First-principles data

Q: What does r2SCAN give for host O atom near the interface of a-HfO2 on a-In2O3 (0.0 Å into the amorphous HfO2 from interface 1, total charge +1, reaction: O-H → H on another O, sought towards the channel's middle) (remark: one path at one site in one model; may include a change elsewhere in the stack; only H's modes are counted, with one too many at the saddle; not checked against measurements)?
A: The ZPE correction to the forward barrier (H) is -0.021 eV, the zero-point energy of the transition state minus that of the reactant state, with deuterium is -0.015 eV, the ΔZPE of the reverse barrier with hydrogen is -0.033 eV, the ΔZPE‡_rev (D) is -0.023 eV, the ΔE_ZPE (reaction, H) is 0.011 eV and the reaction ZPE change, products minus reactants, with D is 0.008 eV.

Task: estimate the r2SCAN result for a Si dangling bond with three Si back-bonds in the near-interface region of Si(001) covered by SiO2 (0.7 Å into the Si from interface 2, total charge +1, reaction: Si-H + H on an anion → bare Si + H2) (remark: one path at one site in one model; the reactants have a lower arrangement; only H's modes are counted; the same calculation in HSE06 missed its lab check).
Answer: ZPE correction to the forward barrier (H) -0.129 eV, zero-point energy of the transition state minus that of the reactant state, with deuterium -0.091 eV, ΔZPE of the reverse barrier with hydrogen 0.033 eV, ΔZPE‡_rev (D) 0.023 eV, ΔE_ZPE (reaction, H) -0.162 eV and reaction ZPE change, products minus reactants, with D -0.115 eV

Q: What does r2SCAN give for an N dangling bond (backed by two Al and one Ga) near the interface of Si3N4 on the polar faces of Al0.25Ga0.75N (0.8 Å into the Al0.25Ga0.75N from interface 2, the N face, (000-1), of Al0.25Ga0.75N against Si3N4, total charge 0, reaction: N• + H2 → N-H + H) (remark: one path at one site in one model; the released atom ends up bonded, not free; the start is hardly a minimum; the H2 is bound to the site; only H's modes are counted, with one too many at the saddle; not checked against measurements)?
A: The ZPE correction to the forward barrier (H) is -0.024 eV, the zero-point energy of the transition state minus that of the reactant state, with deuterium is -0.017 eV, the ΔZPE of the reverse barrier with hydrogen is -0.287 eV, the ΔZPE‡_rev (D) is -0.203 eV, the ΔE_ZPE (reaction, H) is 0.262 eV and the reaction ZPE change, products minus reactants, with D is 0.186 eV.

Task: estimate the r2SCAN result for V_O near the SiO2/GaN interface on the polar faces of GaN (1.2 Å into the amorphous SiO2 from interface 1, the Ga face, (0001), of GaN against SiO2, total charge +1, reaction: H in the O vacancy → the vacancy + H on a nearby anion) (remark: one path at one site in one model; the products have a lower arrangement; only H's modes are counted; not checked against measurements).
Answer: ZPE correction to the forward barrier (H) -0.072 eV, zero-point energy of the transition state minus that of the reactant state, with deuterium -0.051 eV, ΔZPE of the reverse barrier with hydrogen -0.176 eV, ΔZPE‡_rev (D) -0.124 eV, ΔE_ZPE (reaction, H) 0.104 eV and reaction ZPE change, products minus reactants, with D 0.074 eV

Task: estimate the r2SCAN result for V_O near the interface of orthorhombic Hf0.5Zr0.5O2 with its (100) face on amorphous SiO2 (0.7 Å into the orthorhombic Hf0.5Zr0.5O2 from interface 1, total charge +1, reaction: H in the O vacancy → the vacancy + H on a nearby anion) (remark: one path at one site in one model; only H's modes are counted; not checked against measurements).
Answer: ZPE correction to the forward barrier (H) 0.032 eV, zero-point energy of the transition state minus that of the reactant state, with deuterium 0.022 eV, ΔZPE of the reverse barrier with hydrogen -0.071 eV, ΔZPE‡_rev (D) -0.051 eV, ΔE_ZPE (reaction, H) 0.103 eV and reaction ZPE change, products minus reactants, with D 0.073 eV

Q: What does r2SCAN give for oxygen vacancy near the a-HfO2/a-InGaZnO4 interface (6.3 Å into the amorphous InGaZnO4 from interface 1, total charge +1, reaction: H in the O vacancy → the vacancy + H on a nearby anion) (remark: one path at one site in one model; only H's modes are counted; not checked against measurements)?
A: The ZPE correction to the forward barrier (H) is -0.070 eV, the zero-point energy of the transition state minus that of the reactant state, with deuterium is -0.050 eV, the ΔZPE of the reverse barrier with hydrogen is -0.193 eV, the ΔZPE‡_rev (D) is -0.137 eV, the ΔE_ZPE (reaction, H) is 0.123 eV and the reaction ZPE change, products minus reactants, with D is 0.087 eV.

Q: What does r2SCAN give for a Si DB (back bonds: 2 Ge, 1 O) near the HfO2/SiO2/Si0.75Ge0.25(001) interface (Si0.75Ge0.25 pseudomorphic to Si) (0.4 Å into the Si0.75Ge0.25 from interface 4, the lower (001) face of Si0.75Ge0.25 against SiO2, total charge +1, reaction: Si-H + H in a bond of the channel → bare Si + H2) (remark: one path at one site in one model; only H's modes are counted; the same calculation in HSE06 missed its lab check)?
A: The ZPE correction to the forward barrier (H) is -0.083 eV, the zero-point energy of the transition state minus that of the reactant state, with deuterium is -0.058 eV, the ΔZPE of the reverse barrier with hydrogen is -0.047 eV, the ΔZPE‡_rev (D) is -0.033 eV, the ΔE_ZPE (reaction, H) is -0.036 eV and the reaction ZPE change, products minus reactants, with D is -0.025 eV.

Task: estimate the r2SCAN result for oxygen vacancy near the a-Al2O3/a-InGa3Zn2O8 interface (1.3 Å into the amorphous Al2O3 from interface 2, total charge 0, reaction: the O vacancy + H2 → 2 H on its cations) (remark: one path at one site in one model; only H's modes are counted; not checked against measurements).
Answer: ZPE correction to the forward barrier (H) -0.087 eV, zero-point energy of the transition state minus that of the reactant state, with deuterium -0.062 eV, ΔZPE of the reverse barrier with hydrogen -0.066 eV, ΔZPE‡_rev (D) -0.047 eV, ΔE_ZPE (reaction, H) -0.021 eV and reaction ZPE change, products minus reactants, with D -0.015 eV